Computed values

Compound; Space group; Functional; Result
Sb2Se; C2/m; r2SCAN+rVV10; "electrons per atom (filled shells, Sb 5s) 1.8; band centre from the Fermi level (filled shells, Sb 5s) -9.23 eV; electrons per atom (filled shells, Sb 5p) 3.0; band centre from the Fermi level (filled shells, Sb 5p) -3.66 eV; electrons per atom (filled shells, Se 4p) 4.4; band centre from the Fermi level (filled shells, Se 4p) -3.17 eV"
LiU2O6; Pnn2; r2SCAN+U; "electrons per atom (filled shells, U 6d) 1.6; band centre from the valence band top (filled shells, U 6d) -3.98 eV; electrons per atom (filled shells, U 5f) 2.4; band centre from the valence band top (filled shells, U 5f) -2.19 eV; electrons per atom (filled shells, O 2p) 4.6; band centre from the valence band top (filled shells, O 2p) -2.90 eV"
K2ThSnS4; P2/m; r2SCAN+rVV10; "electrons per atom (filled shells, K 3p) 6.0; band centre from the valence band top (filled shells, K 3p) -13.89 eV; electrons per atom (filled shells, Th 6d) 2.3; electrons per atom (filled shells, Th 5f) 0.6; band centre from the valence band top (filled shells, Th 5f) -2.10 eV; electrons per atom (filled shells, Sn 5s) 1.9"
Sc2MgPt2; Immm; r2SCAN; "electrons per atom (filled shells, Sc 3d) 1.8; band centre from the Fermi level (filled shells, Sc 3d) -2.37 eV; electrons per atom (filled shells, Pt 5d) 9.1; band centre from the Fermi level (filled shells, Pt 5d) -3.91 eV"
Cd3TeS2; Fdd2; r2SCAN+rVV10; "electrons per atom (filled shells, S 3p) 5.2; band centre from the valence band top (filled shells, S 3p) -2.46 eV"
GdCd4O(BO3)3; Cm; r2SCAN; "electrons per atom (filled shells, Gd 5d) 1.2; band centre from the valence band top (filled shells, Gd 5d) -2.97 eV; electrons per atom (filled shells, Gd 4f) 7.1; band centre from the valence band top (filled shells, Gd 4f) -2.48 eV; electrons per atom (filled shells, Cd 4d) 9.9; band centre from the valence band top (filled shells, Cd 4d) -6.43 eV"
V6C2N; P-31m; r2SCAN; "electrons per atom (filled shells, V 3d) 3.8; band centre from the Fermi level (filled shells, V 3d) -2.24 eV; electrons per atom (filled shells, C 2p) 3.3; band centre from the Fermi level (filled shells, C 2p) -4.50 eV; electrons per atom (filled shells, N 2p) 4.1; band centre from the Fermi level (filled shells, N 2p) -6.02 eV"
V6SnSb; Pm-3; r2SCAN; "electrons per atom (filled shells, Sb 5s) 1.4; band centre from the Fermi level (filled shells, Sb 5s) -10.81 eV; electrons per atom (filled shells, Sb 5p) 3.7; band centre from the Fermi level (filled shells, Sb 5p) -4.35 eV"
C6H14Mo2N2O8S4Zn; P2_1; r2SCAN+rVV10; "electrons per atom (filled shells, N 2p) 3.9; band centre from the valence band top (filled shells, N 2p) -5.70 eV; electrons per atom (filled shells, H 1s) 0.5; band centre from the valence band top (filled shells, H 1s) -6.46 eV; electrons per atom (filled shells, Zn 3d) 10; band centre from the valence band top (filled shells, Zn 3d) -5.48 eV"
Na2Al2SnS6; C2/m; r2SCAN; "electrons per atom (filled shells, Al 3p) 1.7; electrons per atom (filled shells, Sn 5s) 1.1; band centre from the valence band top (filled shells, Sn 5s) -7.53 eV; electrons per atom (filled shells, Sn 5p) 2.0; electrons per atom (filled shells, S 3p) 4.8; band centre from the valence band top (filled shells, S 3p) -1.98 eV"
CaCr3(BO3)4; R32; r2SCAN+U; "electrons per atom (filled shells, Cr 3d) 4.0; band centre from the Fermi level (filled shells, Cr 3d) -2.51 eV; electrons per atom (filled shells, B 2p) 1.0; band centre from the Fermi level (filled shells, B 2p) -5.35 eV; electrons per atom (filled shells, O 2p) 5.0; band centre from the Fermi level (filled shells, O 2p) -3.74 eV"
RbHgPdCl5; C2/c; r2SCAN+rVV10; "electrons per atom (filled shells, Cl 3p) 5.5; band centre from the valence band top (filled shells, Cl 3p) -2.51 eV"
C12H20Ca2CuN6O22; P-1; r2SCAN+U+rVV10; "electrons per atom (filled shells, Cu 3d) 9.2; band centre from the valence band top (filled shells, Cu 3d) -3.20 eV; electrons per atom (filled shells, C 2p) 2.3; band centre from the valence band top (filled shells, C 2p) -5.63 eV; electrons per atom (filled shells, O 2p) 4.8; band centre from the valence band top (filled shells, O 2p) -3.36 eV"
C20H13I; R-3; r2SCAN+rVV10; "electrons per atom (filled shells, C 2p) 3.1; electrons per atom (filled shells, H 1s) 0.7; band centre from the valence band top (filled shells, H 1s) -5.61 eV; electrons per atom (filled shells, I 5p) 5.0; band centre from the valence band top (filled shells, I 5p) -1.39 eV"
ScFeCoB2; I-4m2; r2SCAN; "electrons per atom (filled shells, Sc 3d) 1.9; band centre from the Fermi level (filled shells, Sc 3d) -2.98 eV; electrons per atom (filled shells, Fe 3d) 6.7; band centre from the Fermi level (filled shells, Fe 3d) -3.06 eV; electrons per atom (filled shells, Co 3d) 7.8; band centre from the Fermi level (filled shells, Co 3d) -2.49 eV"
KVP2S7; C2; r2SCAN; "electrons per atom (filled shells, K 3p) 6.0; band centre from the valence band top (filled shells, K 3p) -13.83 eV; electrons per atom (filled shells, V 3d) 3.6; band centre from the valence band top (filled shells, V 3d) -1.68 eV; electrons per atom (filled shells, P 3p) 2.8; electrons per atom (filled shells, S 3p) 4.6"
CaMg11Al; C2/m; r2SCAN; "electrons per atom (filled shells, Al 3p) 3.8; band centre from the Fermi level (filled shells, Al 3p) -2.52 eV"
Y2Rh4GaGe3; P-4m2; r2SCAN; "electrons per atom (filled shells, Y 4d) 1.9; band centre from the Fermi level (filled shells, Y 4d) -2.65 eV; electrons per atom (filled shells, Rh 4d) 8.4; band centre from the Fermi level (filled shells, Rh 4d) -2.89 eV; electrons per atom (filled shells, Ga 4s) 1.1; band centre from the Fermi level (filled shells, Ga 4s) -7.06 eV"
GaTeI7; Pc; r2SCAN+rVV10; "electrons per atom (filled shells, I 5p) 5.2; band centre from the valence band top (filled shells, I 5p) -1.48 eV"
CdHf(BO3)2; R-3; r2SCAN; "electrons per atom (filled shells, O 2p) 5.0; band centre from the valence band top (filled shells, O 2p) -2.90 eV"
Na4CeAc3S8; R-3m; r2SCAN+rVV10; "electrons per atom (filled shells, S 3p) 4.8; band centre from the valence band top (filled shells, S 3p) -2.89 eV"
Y3RuO6; R-3; r2SCAN; "electrons per atom (filled shells, Y 4d) 1.2; band centre from the valence band top (filled shells, Y 4d) -4.37 eV; electrons per atom (filled shells, Ru 4d) 6.2; band centre from the valence band top (filled shells, Ru 4d) -2.86 eV; electrons per atom (filled shells, O 2p) 4.9; band centre from the valence band top (filled shells, O 2p) -3.98 eV"
Rb2HgCdCl6; I4/m; r2SCAN+rVV10; "electrons per atom (filled shells, Cl 3p) 5.7; band centre from the valence band top (filled shells, Cl 3p) -1.63 eV"
Co21Sn2B6; Fm-3m; r2SCAN; "electrons per atom (filled shells, B 2p) 2.9; band centre from the Fermi level (filled shells, B 2p) -4.59 eV"
CsBa2YCl8; P2/m; r2SCAN+rVV10; "electrons per atom (filled shells, Cs 5p) 6.0; band centre from the valence band top (filled shells, Cs 5p) -5.83 eV; electrons per atom (filled shells, Ba 5p) 6.0; band centre from the valence band top (filled shells, Ba 5p) -10.96 eV; electrons per atom (filled shells, Y 4d) 1.5; electrons per atom (filled shells, Cl 3p) 5.7"
RhAg2Au8; C2/m; r2SCAN; "electrons per atom (filled shells, Rh 4d) 8.6; band centre from the Fermi level (filled shells, Rh 4d) -1.42 eV; electrons per atom (filled shells, Ag 4d) 9.8; band centre from the Fermi level (filled shells, Ag 4d) -4.54 eV; electrons per atom (filled shells, Au 5d) 9.8; band centre from the Fermi level (filled shells, Au 5d) -4.27 eV"
Mn6FeSnN2; P4/mmm; r2SCAN; "electrons per atom (filled shells, Sn 5p) 3.3; band centre from the Fermi level (filled shells, Sn 5p) -3.77 eV; electrons per atom (filled shells, N 2p) 4.4; band centre from the Fermi level (filled shells, N 2p) -6.02 eV"
Mg2Zn11; Pm-3; r2SCAN; "electrons per atom (filled shells, Zn 3d) 10; band centre from the Fermi level (filled shells, Zn 3d) -8.03 eV"
Pb6O4(BO3)(NO3); Pmmn; r2SCAN+rVV10; "electrons per atom (filled shells, N 2p) 1.8; band centre from the valence band top (filled shells, N 2p) -8.83 eV; electrons per atom (filled shells, O 2p) 4.8; band centre from the valence band top (filled shells, O 2p) -2.95 eV"
K7Pt4(CN)16·6H2O; P-1; r2SCAN+rVV10; "electrons per atom (filled shells, O 2p) 5.0; band centre from the Fermi level (filled shells, O 2p) -4.45 eV; electrons per atom (filled shells, N 2p) 3.6; band centre from the Fermi level (filled shells, N 2p) -3.56 eV; electrons per atom (filled shells, H 1s) 0.4; band centre from the Fermi level (filled shells, H 1s) -7.67 eV"
La6MgNi2; Immm; r2SCAN; "electrons per atom (filled shells, La 5d) 2.4; band centre from the Fermi level (filled shells, La 5d) -1.33 eV; electrons per atom (filled shells, La 4f) 0.1; band centre from the Fermi level (filled shells, La 4f) -1.27 eV; electrons per atom (filled shells, Ni 3d) 8.8; band centre from the Fermi level (filled shells, Ni 3d) -2.19 eV"
NaMn2O4; Pnma; r2SCAN+U; "electrons per atom (filled shells, Mn 3d) 4.8; band centre from the valence band top (filled shells, Mn 3d) -4.57 eV; electrons per atom (filled shells, O 2p) 5.0; band centre from the valence band top (filled shells, O 2p) -3.96 eV"